First-principles data

DFT-HSE06 predicts that carbon at the zinc position in sphalerite (ZnS) has a distance between C and its nearest neighbor S in the -1 charge state of 1.73 Å, a magnitude of the C displacement from its lattice site for defect charge -1 of 1.67 Å, a distance between C and its nearest neighbor S in the -2 charge state of 1.79 Å and a magnitude of the C displacement from its lattice site for defect charge -2 of 1.68 Å.